RPBE//rev-vdW-DF2 predicts that the reaction Cu(dmap)2* → Cu(dmap)* + dmap* on Al-terminated θ-CuAl2(001) precovered with 3.8 CH3 per nm² (1.83 nm² cell, dmap: 1-dimethylamino-2-propoxide) (remark: the saddle has no imaginary mode on a rigid slab; the surface itself rearranges; the layer rearranges into a higher form than its reference, and a lower one may exist; the search may have missed a lower arrangement of the layer; it binds differently on the clean surface) has an energy of the transition state less that on the clean surface, both relative to the gas of 1.04 eV.

r2SCAN+rVV10//rev-vdW-DF2 predicts that the elementary step CO$_2$* → CO* + O* on CO-precovered Ru(0001) (9.8 CO/nm²) (1.02 nm² surface supercell) (remark: the same calculation in rev-vdW-DF2 missed its lab check on clean surfaces' barriers; the barrier may be too high, as the path starts above the reactants' lowest state; it binds differently on the clean surface) has an energy of the transition state less that on the clean surface, both relative to the gas of 0.51 eV.

r2SCAN+rVV10//rev-vdW-DF2 gives the reaction Si2H6* + Br* → SiH3SiH2* + HBr* on Si-terminated C54-TiSi2(111) precovered with 8.8 Br per nm² (1.36 nm² cell) (remark: the same calculation in rev-vdW-DF2 missed its lab check on clean surfaces' barriers; the layer has a lower arrangement that the search missed; the barrier may be too high, as the path starts above the reactants' lowest state; the surface itself rearranges; the layer rearranges into a lower form than its reference; the search may have missed a lower arrangement of the layer; may include a further rebuilding of the surface; the layer is metastable; it binds differently on the clean surface) an energy of the transition state less that on the clean surface, both relative to the gas of 1.63 eV.

r2SCAN+rVV10//rev-vdW-DF2 gives the surface reaction SiH$_3$Cl(a) → SiH$_2$Cl(a) + H(a) on the Si termination of CoSi$_2$(111) in the presence of 16.1 preadsorbed Si atoms per nm² (1.12 nm² surface supercell) (remark: the same calculation in rev-vdW-DF2 missed its lab check on clean surfaces' barriers; DFT didn't follow the whole path; the clean surface's value is doubtful; it binds differently on the clean surface) an energy of the transition state less that on the clean surface, both relative to the gas of 0.31 eV.

r2SCAN+rVV10//rev-vdW-DF2 gives CH$_3$OH(ads) → CH$_3$O(ads) + H(ads) on Rh(111) at a CH$_2$CHCH$_2$ precoverage of 3.0 nm⁻² (1.01 nm² surface supercell) (remark: the same calculation in rev-vdW-DF2 missed its lab check on clean surfaces' barriers; the slab's lower magnetic state isn't used; it binds differently on the clean surface) an energy of the transition state less that on the clean surface, both relative to the gas of -0.01 eV.

r2SCAN+rVV10//rev-vdW-DF2 gives the reaction MoCp(CO)2(NO)* → MoCp(CO)2* + NO* on Mo(110) precovered with 1.1 (Cp) per nm² (1.75 nm² surface supercell) (remark: the same calculation in rev-vdW-DF2 missed its lab check on clean surfaces' barriers; only an estimate, as no saddle converged; the clean surface's value is doubtful) an energy of the transition state less that on the clean surface, both relative to the gas of -0.04 eV.

r2SCAN+rVV10//rev-vdW-DF2 gives the reaction Ir(EtCp)(chd)* → Ir(cyclo[C(CHCH3)CHCHCHCH])(chd)* + H* on Ir(211) precovered with 7.7 O per nm² (1.82 nm² cell, chd: 1,3-cyclohexadiene) (remark: the same calculation in rev-vdW-DF2 missed its lab check on clean surfaces' barriers; DFT didn't follow the whole path; it binds differently on the clean surface; the clean surface's value is doubtful) an energy of the transition state less that on the clean surface, both relative to the gas of 3.15 eV.

optB88-vdW//rev-vdW-DF2 predicts that SiH$_3$N(CH$_3$)$_2$* → SiH$_2$N(CH$_3$)$_2$* + H* on Si-precovered Ni/Si-terminated NiSi(111) (2.6 Si/nm²) (1.16 nm² surface supercell) (remark: the same calculation in rev-vdW-DF2 missed its lab check on clean surfaces' barriers; the saddle is mainly another motion than the bond's breaking; the clean surface's value is doubtful; it binds differently on the clean surface) has an energy of the transition state less that on the clean surface, both relative to the gas of 0.66 eV.

rev-vdW-DF2 predicts that the reaction MoF6* + H* → MoF5* + HF* on Si-terminated tetragonal MoSi2(112) precovered with 7.3 H per nm² (1.24 nm² surface supercell) (remark: this method missed its lab check on clean surfaces' barriers; a lower path, on which other bonds change too, may exist; the clean surface's value is doubtful; it binds differently on the clean surface) has an energy of the transition state less that on the clean surface, both relative to the gas of 1.04 eV.

r2SCAN+rVV10//rev-vdW-DF2 predicts that the reaction Al(CH3)* → Al* + CH3* on Al/Sc-terminated Al3Sc(111) precovered with 9.5 C per nm² (1.16 nm² cell) (remark: the same calculation in rev-vdW-DF2 missed its lab check on clean surfaces' barriers; the layer has a lower arrangement that the search missed; the barrier may be far too high, as the path may not begin at the reactant's lowest pose; the surface itself rearranges; may include a further rebuilding of the surface; the top lies below the separated reactants or products) has an energy of the transition state less that on the clean surface, both relative to the gas of -1.31 eV.

optB88-vdW//rev-vdW-DF2 predicts that the reaction Co(CH3NC(CH3)NCH2)* → Co* + CH3NC(CH3)NCH2* on Co/Si-terminated CoSi(100) precovered with 6.8 SiCl per nm² (1.17 nm² surface supercell) (remark: the same calculation in rev-vdW-DF2 missed its lab check on clean surfaces' barriers; the layer has a lower arrangement that the search missed; the saddle has no imaginary mode on a rigid slab; the layer rearranges into a lower form than its reference; it binds differently on the clean surface) has an energy of the transition state less that on the clean surface, both relative to the gas of -0.28 eV.

rev-vdW-DF2 gives the reaction Ni(CO)4* → Ni(CO)3* + CO* on Al/Ni-terminated NiAl(110) precovered with 4.3 C2H5 per nm² (0.94 nm² surface supercell) (remark: this method missed its lab check on clean surfaces' barriers; the layer rearranges into a higher form than its reference, and a lower one may exist; it binds differently on the clean surface) an energy of the transition state less that on the clean surface, both relative to the gas of 0.78 eV.